Computed values

We ran r2SCAN on oxygen-site selenium in monoclinic hafnium oxide (space group P2_1/c) (on O bonded to 4 Hf at 2.20 Å on average, magnetization 0 μB per cell at charge +4 and 1 μB per cell at charge +3, not the lowest-energy form at charge +3) (remark: it has rearranged away from the named sites; one charge is never the lowest (negative U); the host also self-traps holes; such barriers missed their lab check, and real ones can be far lower) and found that its hole capture barrier Eb (classical, CCD, initial charge state q = +3) is 0.01 eV and its hole capture barrier from Marcus theory (initial charge state +3) is 0.00 eV.